Task: estimate the r2SCAN result for the (112) surface of Pd5Au2O8 in P-1.
Answer: E_vac − E_F 5.5 eV

Task: estimate the PBEsol result for Nb6InSb (221) in Pm-3.
Answer: E_vac − E_F 3.9 eV

Q: What does r2SCAN give for the (121) surface of MnNi2Ge3 in Pnma?
A: The E_vac − E_F is 4.3 eV.

Q: What does r2SCAN give for MgTiB4 (101) in Pmmm?
A: The E_vac − E_F is 4.1 eV.

Q: What does r2SCAN give for CuNi2O4 (111) in Fd-3m?
A: The E_vac − E_F is 4.5 eV.

Q: What does r2SCAN give for YZr2N3 (01-13) in P-3m1?
A: The E_vac − E_F is 2.4 eV.

Task: estimate the r2SCAN result for K2IrTaO6 (100) in Fm-3m.
Answer: E_vac − E_F 3.3 eV

Task: estimate the r2SCAN result for Ta5W4B2 (101) in Cmmm.
Answer: E_vac − E_F 4.7 eV

Q: What does r2SCAN give for NdMnB4 (111) in Pbam?
A: The E_vac − E_F is 3.0 eV.

Task: estimate the r2SCAN result for the (30-31) surface of KAg3Au2 in P6/mmm.
Answer: E_vac − E_F 3.6 eV

Task: estimate the r2SCAN result for ZnSc8Ti9N18 (13-2) in C2/m.
Answer: E_vac − E_F 2.5 eV

Q: What does r2SCAN give for the (0001) surface of Rh3Sn2Ge in P-62m?
A: The E_vac − E_F is 4.5 eV.

Task: estimate the r2SCAN result for the (310) surface of La5AuTe4 in I4/m.
Answer: E_vac − E_F 2.9 eV

Q: What does r2SCAN give for Sm4MgRh (110) in F-43m?
A: The E_vac − E_F is 3.1 eV.

Q: What does r2SCAN give for the (011) surface of Mn3FeGe2 in Ibam?
A: The E_vac − E_F is 4.5 eV.

Q: What does r2SCAN give for the (100) surface of Ga8Ge2O15 in C2/m?
A: The E_vac − E_F is 3.6 eV.

Q: What does r2SCAN give for Nb2Cr2C3 (201) in C2/m?
A: The E_vac − E_F is 3.9 eV.

Q: What does r2SCAN give for MgTaN2 (100) in I4_1/amd?
A: The E_vac − E_F is 2.2 eV.

Q: What does r2SCAN give for Ni3Be2Si2 (11-20) in R3m (no spin)?
A: The E_vac − E_F is 5.0 eV.

Q: What does r2SCAN give for the (11-23) surface of Ti2W3Re2Os in R-3m?
A: The E_vac − E_F is 4.2 eV.

Task: estimate the r2SCAN+rVV10 result for TaAsS (011) in Immm.
Answer: E_vac − E_F 5.1 eV

Q: What does r2SCAN give for PdZn (511) in Cmmm?
A: The E_vac − E_F is 4.7 eV.

Task: estimate the r2SCAN result for PdCu2Te (001) in I4/mmm.
Answer: E_vac − E_F 4.7 eV

Q: What does r2SCAN give for Ti2Nb (11-20) in P6/mmm?
A: The E_vac − E_F is 4.5 eV.

Task: estimate the r2SCAN result for WIrGa (210) in F-43m.
Answer: E_vac − E_F 4.5 eV

Q: What does r2SCAN give for NbW3 (10-11) in R-3m?
A: The E_vac − E_F is 3.6 eV.

Task: estimate the r2SCAN result for LaAg8Al4 (001) in I4/mmm.
Answer: E_vac − E_F 4.1 eV

Q: What does PBEsol give for orthorhombic CrB (010) (no spin)?
A: The E_vac − E_F is 4.3 eV.
Measurements on CrB (Cmcm) find a work function of 3.03 eV (298 K).

Q: What does r2SCAN+rVV10 give for Sc4Se3S2 (31-2) in C2/m?
A: The E_vac − E_F is 3.6 eV.

Q: What does r2SCAN give for the (110) surface of Ni4Pt in I4/m?
A: The E_vac − E_F is 4.3 eV.

Task: estimate the r2SCAN result for Mg2Au (100) in P4/nmm.
Answer: E_vac − E_F 3.6 eV

Q: What does r2SCAN+rVV10 give for the (102) surface of La2BiO2 in I4/mmm?
A: The E_vac − E_F is 3.1 eV.